Calculations on Co_4 on bare Si(100)-p(2×2) featuring buckled surface dimers, no passivation (minimum-energy surface-parallel geometry) with r2SCAN+rVV10 (remark: an atom lies within the surface; its magnetic state differs between methods; the flat form isn't level) yield a net spin magnetization of the cluster by Hirshfeld partitioning of 2.5 μ_B and an adhesion energy relative to the free cluster frozen in its supported geometry (positive = bound) of 12.80 eV.